First-principles data

## ordered In₀.₂₅Ga₀.₇₅N in P4̄3m, no. 215
r²SCAN results
band gap pressure coefficient: 30.7 meV/GPa
calculated volume deformation potential of the band gap aV: -5.50 eV
calculated volume deformation potential of the minimum direct band gap: -5.50 eV
bulk modulus B: 179 GPa

## barium tantalum ruthenium arsenide BaTaRuAs₂ in I4̄m2, no. 119
r²SCAN results
optical absorption per unit volume of a small spherical particle in water between 400 and 700 nm: 13 μm²/μm³
optical absorption per unit volume of a small spherical particle in water between 700 and 1350 nm: 6.7 μm²/μm³

## CmSeBr in P2₁/c, no. 14
HSE06 results
calculated energy band gap: 3.07 eV

## Li6VAt8 in Fm-3m
r2SCAN+rVV10 results
average Bader charge of Li: 0.90 e
average Bader charge of V: 1.12 e
average Bader charge of At: -0.82 e